DFT results

Calculations on a (001) film of AgBS2 (about 9 Å thick (on the ordered crystal's own axes), with Se for the outermost S) with r²SCAN yield a computed energy gap of 2.01 eV.
Calculations on the (001) surface of ScZr4N4 in I4/m (4.5 Å film) with HSE yield a computed energy gap of 0.00 eV.
Calculations on a nanosheet of BiSb5SeTe8 in Cm, #8 (1 layer) with HSEsol yield a computed energy gap of 1.02 eV.
Calculations on InBi (100) in P4/nmm, #129 (12.2 Å film) with LDA yield a computed energy gap of 0.00 eV.
With GGA-PBEsol, we obtain for TaNbP4 in P-1, #2 a computed energy gap of 0.00 eV.
Calculations on the (11-20) surface of Pb2SnSTe2 in P3m1 (8.8 Å film) with HSE yield a computed energy gap of 1.46 eV.
With HSE, we obtain for the (010) surface of InAu2SnBi in C2/m (8.9 Å film) a computed energy gap of 0.00 eV.
With GGA-PBEsol, we obtain for a (100)-cut slab of Ta3Mo (about 9 Å thick ({110} on the underlying cubic axes), with W for the outermost Mo) a computed energy gap of 0.00 eV.
With r²SCAN, we obtain for Ag2Al3 in P-3m1, #164 a computed energy gap of 0.00 eV.
With GGA-PBEsol, we obtain for MgPb3S3Se (010) in Cm, #8 (4.1 Å film) a computed energy gap of 2.11 eV.
With HISS, we obtain for the (110) surface of CuZnBi in F-43m (6.6 Å film) a computed energy gap of 0.00 eV.
Calculations on the (11-20) surface of CsLaTe2 in R-3m (7.0 Å film) with HSEsol yield a computed energy gap of 1.79 eV.